[HSE] Mn4Fe2Si3Ge3 (Imm2) (remark: doubtful): Mn2FeGe3–Mn2FeSi3 mixing energy (Cmmm endmembers as reference) = 31.80 meV atom⁻¹